Crystal	Symmetry	Case	Method	D(E) averaged from about 0.2 eV below to about 0.2 eV above EF [states/eV per atom]
(11-20)-oriented V₄AuAsN₂ surface	#187	6.0 Å thick film	DFT (r2SCAN)	0.707
FeAlGe	P4/nmm	(001) surface, 21.9 Å film	DFT (PBEsol)	0.627